Computed values

compound & space group & case & functional & remark & result \\
\hline
Pt(111) clean surface & - & reaction F* + SiF3* → SiF4 (ligand's removal by a reducing agent's fragment; following SiF4 → SiF3* + F*; the grafted Si is bonded to one Pt of the surface), surface cell area 1.07 nm² & r2SCAN+rVV10 & its electronic state is in doubt & ZPVE correction to the activation barrier -0.01 eV; ZPE(separated products) − ZPE(initial state) 0.02 eV \\
4H-silicon carbide & P6$_{3}$mc & Sc$_{\mathrm{Si}}$–O$_{\mathrm{i}}$ center, 4H polytype, charge -1, Cs symmetry, local vibrational mode: the highest of 3, an asymmetric C-O-Si stretch & r2SCAN & - & proportion of the vibrational mode's kinetic energy localised on the oxygen of the defect 0.58; kinetic energy fraction of the mode localized on a C neighbor at 1.41 Å from the defect O 0.35; kinetic energy fraction of the mode localized on a Si neighbor at 1.61 Å from the defect O 0.04; vibration angle of the defect's O atom with respect to the c-axis 80 deg \\
sapphire (alumina) & - & Y$_{\mathrm{Al}}$–Zr$_{\mathrm{Al}}$ center, lowest-energy configuration for each charge state & r2SCAN & the supercell may bias an open shell's anisotropy; not checked against measurements & lowest of the three principal elastic dipole components, charge -1, Fermi level pinned to the VBM (positive = lattice dilation) 35.2 eV; intermediate principal value of the elastic dipole tensor (positive = expansive) for charge state -1, Fermi level at the VBM 48.0 eV; largest elastic dipole eigenvalue at charge -1, Fermi energy at the valence-band maximum (positive if the lattice expands) 57.9 eV \\
amorphous Ga-Zn oxide (Ga:Zn = 1:5) & - & O atom (neighbours Zn at 1.91 Å (which has 4 O), Zn at 1.99 Å (4 O), Zn at 2.02 Å (5 O), Zn at 2.03 Å (4 O); 3.3 Å from the defect) at an O vacancy (charge 0; the missing O was bonded to 2 Ga and 1 Zn; nearest metals Ga at 1.3 Å, Ga at 1.5 Å, Zn at 2.6 Å, Zn at 3.1 Å and Zn at 3.1 Å) & r2SCAN with half a core hole & such values missed their lab check; a learned potential made the glass & shift in the O K-edge absorption threshold with respect to the same atom without the defect -0.13 eV; centre-of-gravity shift of the O K-edge absorption spectrum with respect to the same atom in the defect-free cell 0.28 eV \\
thermal ALD of W on W(110) using W(CH$_{3}$)$_{6}$ and O$_{2}$ & - & doses: 10 Pa for 2 s then 100 Pa for 10 s, with 5 s purges & a mean-field microkinetic model on RPBE//rev-vdW-DF2 (worse than guessing on published processes) & this model missed its lab check; the growth of metal is probably false, as such processes give oxides; the model has no sink for the precursor's carbon, so any that stays limits growth; saturation is unsure, as dense layers rebuild the surface; no growth of W, with solid W17O47 favoured; that may be false, as this functional puts deposition too far uphill & net W atom uptake per ALD cycle at 400 °C 0.00 atoms/nm² \\
clean Si$_{0.25}$Ge$_{0.75}$(001)-2×1 & - & band of the Si-P stretch of PH2 bonded to Si (mixed with the motion of the slab's own bonds; one mode per cell) at the reacting site after the step PH3(g) → PH2* + H* (at the two atoms of one dimer (bare Si and bare Si)), 2.5 nm² supercell & rev-vdW-DF2 & the product may have lower forms & wave number (harmonic) 441 1/cm \\
cristobalite-like germanium diselenide & I$\bar{4}$2d & Mn$_{\mathrm{Ge}}$ & DD-RSH-CAM & - & distance between Mn and its nearest neighbor Se in the -2 charge state 2.55 angstrom; distance of the Mn atom from the lattice site, charge -2 0.01 angstrom \\
amorphous phase of In-Ga-Zn-O with 1:3:2 cation stoichiometry & - & O atom (bonded to 1 In, 1 Ga and 2 Zn; 3.12 Å from the defect) at an O vacancy (charge 0; the missing O was bonded to 1 In and 2 Ga; nearest metals Ga at 1.6 Å, Ga at 1.8 Å, In at 2.5 Å, Ga at 3.0 Å and Zn at 3.2 Å) & LAK on r2SCAN geometries & such values missed their lab check; a learned potential made the glass & ¹⁷O NMR quadrupolar coupling parameter C_Q 2.59 MHz \\